{"compound": "amorphous In-Ga-Zn oxide (In:Ga:Zn = 3:2:1)", "system": "O atom (bonded to 3 In; 3.78 Å from the defect) at an O vacancy (charge +2; the missing O was bonded to 2 In and 1 Ga; nearest metals In at 2.0 Å, In at 2.4 Å, Ga at 2.6 Å, Ga at 3.0 Å and Ga at 3.4 Å)", "method": "r2SCAN", "remark": "not checked against measurements; a learned potential made the glass; without the cell's charged background, about 0.2 eV higher per unit of positive charge; with the core hole its sign may differ", "O 1s binding energy shift in the initial-state approximation, relative to the O mean in the pristine film [eV]": -0.18, "change in the atom's initial-state O 1s binding energy on introducing the defect [eV]": -0.31}
{"compound": "one Cu adatom on Cu(111) with substitutional Ga at x = 0.25 in the first atomic layer", "method": "r2SCAN+rVV10", "remark": "the added element's arrangement is assumed", "closest Cu separation at the diffusion saddle point (lowest-barrier hop) [Å]": 2.27, "transition-state height above the clean surface's topmost atom, for the lowest-barrier hop [Å]": 1.64, "atoms-in-molecules (AIM) charge at the saddle point of the minimum-barrier hop [e]": 0.02, "magnitude of the Hirshfeld atomic spin population N↑ − N↓ of the adatom at the easiest hop's saddle point [μB]": 0.00}
{"compound": "amorphous In-Ga-Zn-O (In:Ga:Zn = 10:1:1)", "system": "Ga atom (bonded to 4 O at 1.80 to 1.88 Å) (the higher in coupling of 2 such), non-defective cell, melt-quench realization 4", "method": "r2SCAN with semicore states", "remark": "such values missed their lab check; a learned potential made the glass", "⁷¹Ga quadrupolar coupling constant C_Q [MHz]": 20.7}
{"compound": "two H trapped at one O vacancy in amorphous In–Ga–Zn–O with an In:Ga:Zn cation ratio of 2:3:1", "system": "average over sites", "method": "HSE06 (relaxed in HSE06)", "remark": "a learned potential made the glass; not checked against measurements", "lowest single-hop activation energy Ea for hydroxyl formation by one of two metal-bound H, the other staying on a metal (charge 0) [eV]": 1.43}
{"compound": "PF adsorbed on NiSi(111) exposing both Ni and Si atoms", "method": "rev-vdW-DF2", "remark": "this method missed its lab check", "formation energy E_f with respect to gaseous HF, PH3 and H2 [eV]": -1.27}
{"compound": "the reaction Co(CH2CHCH)* → Co* + CH2CHCH* on Co/Si-terminated CoSi(100)", "method": "harmonic transition-state theory on rev-vdW-DF2", "remark": "this method missed its lab check on barriers", "base-10 logarithm of the forward reaction rate constant in s⁻¹ at 200 °C": -1.7, "base-10 logarithm of the forward reaction rate constant in s⁻¹ at 300 °C": 0.8, "base-10 logarithm of the forward reaction rate constant in s⁻¹ at 400 °C": 2.5, "log10 of the reverse rate constant in s⁻¹ at 300 °C, per site at unit coverages": 5.9}
{"compound": "InGaZnO4 in the amorphous phase", "system": "O atom (bonded to 1 In, 1 Ga and 1 Zn; 2.93 Å from the defect) at interstitial H (charge +1; as a hydroxyl; nearest metals In at 2.5 Å, Ga at 2.6 Å, Ga at 2.7 Å, Zn at 2.7 Å and In at 3.0 Å)", "method": "r2SCAN", "remark": "such values missed their lab check; a learned potential made the glass", "¹⁷O NMR quadrupolar coupling parameter C_Q [MHz]": -4.88, "asymmetry parameter η of the electric field gradient tensor": 0.75}
{"compound": "amorphous SiO2 film surface with an areal OH density of 4.1/nm²", "system": "reaction acetone → C3H6O* (in which the surface's O-Si bond parts), 1.45 nm² supercell", "method": "rev-vdW-DF2//r2SCAN+rVV10", "remark": "not checked against measurements; one patch of a glass that a learned potential made; the slab has a lower form", "reaction energy from the separated reactants to the adsorbed products [eV]": -1.11}
{"compound": "single Ru adatom on bare C54-TiSi2(001)", "method": "RPBE", "remark": "the same calculation in r2SCAN+rVV10 missed its lab check on metal adatoms; the adatom is metastable, as it's lower once it enters or rearranges the surface; the thin slab distorts; the surface is metastable, as it has a lower form", "energy change on adsorbing an isolated atom on the surface (negative if bound) [eV]": -5.786}
{"compound": "ditungsten carbide", "space_group": "P-31m, No. 162", "system": "Co atom occupying a W lattice site (Co_W)", "method": "r2SCAN", "Co Bader charge [e]": 0.39, "Co site moment, m(Co) [μB]": 1.47, "defect relaxation volume [Å^3]": -2.9, "minimum Co-C distance [Å]": 2.05}
{"compound": "CH3CHC(O)CHCHCHC(ads) on Ir(111)", "method": "rev-vdW-DF2", "minimum adsorbate–surface C–Ir distance [Å]": 1.99, "minimum adsorbate–surface O–Ir distance [Å]": 2.13, "max. C-C bond length (adsorbate) [Å]": 1.52, "C-O bond length of the adsorbed species [Å]": 1.31}
{"compound": "CsHg2", "space_group": "Imma", "system": "r2SCAN structure, axes a < b < c", "method": "PBEsol + Boltzmann transport with a constant mean free path", "remark": "the same calculation in r2SCAN missed its lab check; a component's sign depends on the scattering that is assumed", "low-field ordinary Hall constant at 295 K for a field applied along the a direction (positive if hole-like) [×10⁻¹⁰ m³/C]": -4.37, "ordinary RH at 295 K (H ∥ b, low-field limit, negative if electron-like) [×10⁻¹⁰ m³/C]": -3.41, "low-field ordinary Hall coefficient RH at 295 K for B ∥ c [×10⁻¹⁰ m³/C]": 2.53, "ordinary ⟨RH⟩ (295 K, B → 0, orientation average) [×10⁻¹⁰ m³/C]": -1.75}
{"compound": "amorphous In-Ga-Zn-O (In:Ga:Zn = 1:3:2)", "system": "Zn atom (with a share of the trapped electrons; neighbours O at 1.93, 2.00 and 2.07 Å; nearest metal Ga at 2.33 Å; 2.52 Å from the defect) at interstitial H (charge -1; as a hydroxyl; nearest metals Ga at 2.5 Å, Zn at 2.5 Å, Ga at 2.6 Å, In at 3.0 Å and Zn at 3.4 Å)", "method": "r2SCAN ΔSCF", "remark": "not checked against measurements; a learned potential made the glass; metals trap two of the electrons, and in HSE06 such forms are almost never as stable as charge +1; without the cell's charged background, about 0.2 eV higher per unit of positive charge", "XPS chemical shift ΔEb of the Zn 2p level relative to its mean in the defect-free film [eV]": -0.39}
{"compound": "thermal ALD of CuAl2 on Al-terminated θ-CuAl2(001) from [Cu(iPr-amd)]2, then Al(CH3)3", "system": "doses: 10 Pa for 2 s then 100 Pa for 10 s, with 5 s purges, iPr-amd: N,N'-diisopropylacetamidinate", "method": "a mean-field microkinetic model on r2SCAN+rVV10//rev-vdW-DF2 (worse than guessing on published processes)", "remark": "this model missed its lab check; the precursor already loosens a ligand as it lands; the model has no sink for the precursor's carbon, so any that stays limits growth; saturation is unsure, as dense layers rebuild the surface; no growth of CuAl2, with solid AlN favoured; that may be false, as this functional puts deposition too far uphill; the co-reactant alone keeps depositing its own metal; not yet steady", "net GPC (Al, 300 °C) [atoms/nm²]": 0.78, "net GPC (Cu, 300 °C) [atoms/nm²]": 0.0084}
{"compound": "gaseous WF2Cl2", "system": "name: dichlorodifluorotungsten", "method": "ωB97X-D3(BJ)", "ZPE correction [eV]": 0.168, "harmonic wavenumber of the lowest-frequency vibration [1/cm]": 74, "ω_max (harmonic) [1/cm]": 693}
{"compound": "Mo(OH)Cl4* + H* -> MoCl4* + H2O* on Mo (321)", "method": "harmonic transition-state theory on RPBE//rev-vdW-DF2", "remark": "only an estimate, as no saddle converged", "log10(kf/s⁻¹) at 200 °C, per site at unit coverages": 6.6, "log10(kf/s⁻¹) at 300 °C, per site at unit coverages": 8.2, "log10(kf/s⁻¹) at 400 °C, per site at unit coverages": 9.3}
{"compound": "tetragonal (P42/nmc) Hf0.5Zr0.5O2:Sc with Sc at a cation-site fraction of 6.25% and compensating V_O at an O-site fraction of 1.56%", "system": "lattice-matched to the polar phase's (001) plane under 0% biaxial strain, own minimum-energy orientation, cation disorder from a single Hf15Zr15Sc2O63 SQS", "method": "LDA", "remark": "the same calculation in r2SCAN+rVV10 missed its lab check; linear only in small fields; functionals disagree widely", "mean static relative permittivity at constant strain": 49.9, "clamped out-of-plane static dielectric constant with the c axis lying in the film plane": 63.0, "smallest principal value of εr^S (static)": 20.0, "intermediate principal clamped static permittivity ε^S": 61.0, "greatest principal value of the static relative permittivity tensor at zero strain change": 68.8}
{"compound": "O-vacancy defect near the interface between Al2O3 and GaN(0001)", "system": "2.7 Å into amorphous Al2O3 from interface 1 (Ga face, (0001), of GaN), site bonded to 3 Al", "method": "HSE06", "remark": "one site in one model; the carrier is trapped on other atoms nearby", "integrated spin density in charge state +1 [μB]": 1, "shortest Al-Al distance across the vacancy in charge state +1 [Å]": 3.01, "maximum on-site spin moment from Hirshfeld partitioning, on Ga, charge state +1 [μB]": 0.24}
{"compound": "zinc oxide", "space_group": "P63mc, No. 186", "system": "He on an interstitial site at the growth-type I1 stacking fault on (0001), defect charge of 0", "method": "PBEsol on r2SCAN geometries", "remark": "not checked against measurements", "minimum segregation energy over the fault sites (E_seg < 0 when bound) [eV]": 0.286, "minimum segregation energy among sites near the fault, negative if attractive [eV]": -0.001}
{"compound": "amorphous In-Ga-Zn-O (In:Ga:Zn = 5:1:6)", "system": "Zn atom (bonded to 4 O; 3.23 Å from the defect) at an O vacancy (charge 0; the missing O was bonded to 2 In and 1 Ga; nearest metals Ga at 1.5 Å, In at 1.8 Å, Zn at 3.2 Å, In at 3.3 Å and Zn at 3.4 Å)", "method": "LAK on r2SCAN geometries", "remark": "such values missed their lab check; a learned potential made the glass; includes a lasting rearrangement of the glass", "C_Q(⁶⁷Zn) [MHz]": 27.4}
{"compound": "the gas-phase dissociative electron attachment e⁻ + MoMe2 → MoMe⁻ + CH3", "method": "PBE0-D3(BJ)//ωB97X-D3(BJ)", "remark": "not checked against measurements", "thermochemical reaction threshold ΔE(0 K) [eV]": 1.93}
{"compound": "wurtzite GaN", "space_group": "P63mc", "system": "vacancy of N next to interstitial H, charge 0, Cs symmetry, atom: the defect's H, with 2 Ga as neighbours", "method": "r2SCAN", "on-site force constant along the stiffest axis (all other atoms fixed) [eV/Å²]": 11.7, "on-site force constant along the intermediate principal axis (all other atoms fixed) [eV/Å²]": 2.42, "on-site force constant along the softest direction (all other atoms fixed) [eV/Å²]": 2.07, "harmonic ZPE(H) − ZPE(D) [meV]": 60}
{"compound": "2H-molybdenum diselenide", "space_group": "P63/mmc, No. 194", "system": "Ge atom occupying a Se lattice site (Ge_Se), each chemical potential set to the energy per atom of the pure element", "method": "HSE06", "remark": "not checked against measurements", "defect formation energy at mid-gap [eV]": 2.59, "equilibrium charge state for a mid-gap Fermi level [e]": -1, "defect formation energy ΔHD,q (q = 0, EF = EV) [eV]": 2.78, "defect formation energy ΔHD,q (q = -1, EF = EV) [eV]": 3.29, "defect formation energy ΔHD,q (q = -2, EF = EV) [eV]": 4.40}
{"compound": "gas-phase reaction NbCl5 + NH3 → NbCl4(NH2) + HCl", "method": "ωB97M-V//PBE0-D3(BJ)", "remark": "not checked against measurements", "enthalpy of reaction at 298 K [kJ mol⁻¹]": 13.9, "Gibbs free energy of reaction at 298 K and 1 bar [kJ mol⁻¹]": 13, "Gibbs free energy of reaction at 500 K and 1 bar [kJ mol⁻¹]": 12, "Gibbs free energy of reaction at 700 K and 1 bar [kJ mol⁻¹]": 10}